Simulation summary

With a mean-field microkinetic model on optB88-vdW//rev-vdW-DF2 (worse than guessing on published processes), we obtain for thermal ALD of CoSi2 on Co/Si-terminated CoSi2(110) from Co(CO)3(NO), then SiH3CH3 (doses: 10 Pa for 2 s then 100 Pa for 10 s, with 5 s purges) (remark: this model missed its lab check; the model has no sink for the precursor's carbon, so any that stays limits growth; saturation is unsure, as dense layers rebuild the surface; self-limited growth, with solid SiO2 favoured; not yet steady) a net per-cycle Co growth at 400 °C of 0.93 atoms/nm² and a net per-cycle Si growth at 400 °C of 1.9 atoms/nm².